DFT results

thermal ALD of NbSi2 on Si-terminated NbSi2(10-12) using Nb(N(CH3)2)5 followed by SiH4 and then H2, doses: 10 Pa for 2 s then 100 Pa for 10 s then 100 Pa for 10 s, with 5 s purges
functional: a mean-field microkinetic model on rev-vdW-DF2 (worse than guessing on published processes)
remark: this model missed its lab check; growth from the precursor alone may be false; the model has no sink for the precursor's carbon, so any that stays limits growth; saturation is unsure, as dense layers rebuild the surface; no growth of NbSi2, with solid SiC favoured; that may be false, as this functional puts deposition too far uphill
net number of Nb atoms deposited per unit area per cycle at 300 °C: 0.049 atoms/nm²
net number of Si atoms deposited per unit area per cycle at 300 °C: 0.098 atoms/nm²